With PBEsol, we obtain for GeSi in No. 44 ((100) biaxial strain, ε = -2.25%) an average volume per atom of 20.7 Å^3/atom.